DFT results

crystal; symmetry; theory; remark; mixing energy relative to HfB2 and HfC2 in the P6/mmm structure [meV per atom]
Hf2BC3; Imm2; DFT-r2SCAN; doubtful: the cell and its end members may not have kept one structure; 66.02